DFT results

With r2SCAN+rVV10, we obtain for tetrakis(ethylmethylamido)hafnium adsorbed on W (110), bare (surface cell area 1.13 nm²) (remark: crowded by its periodic images) a change in the surface-normal dipole moment per cell on adsorption, positive if its positive end is on the vacuum side of 1.22 e Å, an adsorption-induced change in work function, ΔW of -1.94 eV, a zero-point energy correction to the adsorption energy of 0.01 eV and an adsorption entropy from harmonic vibrational frequencies at 250 °C and 1 bar of -308 J/(mol K).
With r2SCAN+rVV10, we obtain for tetrakis(dimethylamido)titanium adsorbed on methyl-terminated amorphous SiO2 with residual OH (2.8 Si-CH3 and 1.4 OH per nm²), a model of SiOCH (surface cell area 1.45 nm²) (remark: one patch of a glass that a learned potential made; the slab may have a lower form) a shortest N–H distance between the molecule and the surface (N in the molecule, H in the surface) of 1.63 angstrom, a maximum Ti-N bond elongation upon adsorption of 4 % and a total Bader charge of the adsorbed molecule of 0.10 e.
With r2SCAN+rVV10, we obtain for the reaction GeCl2(g) → GeCl2* (addition to dangling bonds; the Ge atom bridges the two sites) at the two atoms of one dimer (bare Ge and bare Ge) on clean Si(001) 2×1 (2.36 nm² supercell) (remark: this method missed its lab check on barriers; no saddle was found) an E_act, measured from the start of the reaction coordinate of 0.00 eV.
Calculations on a parallel bilayer of ZrS2 on GaSe with its upper layer shifted 5/12 of the cell's long diagonal from AbbA AbC stacking (sites lettered from the bottom, anions in capitals, strained to a common lattice, AbbA BcA is at 1/3) with r2SCAN+rVV10 (remark: not checked against measurements) yield a stacking energy relative to AbbA BcA of 9.16 meV per unit cell, a vertical distance between the nearest atomic planes of adjacent layers of 3.212 angstrom and an out-of-plane potential difference (top minus bottom, in vacuum) of -62.0 mV.